First-principles data

Crystal & Space group & Case & Theory & ¹³C isotropic hyperfine parameter a_iso [MHz] & Axial component b of the carbon-13 hyperfine tensor (A∥ = a + 2b) [MHz] & Site spin magnetisation (Voronoi-cell integration) [electrons] \\
\hline
4H-SiC & P63mc & vacancy of C next to a vacancy of C, 4H polytype, charge +1, spin 1/2, on the hexagonal site of C and the quasi-cubic site of C, about Cs symmetry, nucleus: C with 4 Si at 1.86 to 1.90 Å, 1.86 Å from the atom with the most spin, mean of 2 alike & PBEsol on HSE06 geometries & 21.8 & 5.35 & 0.055 \\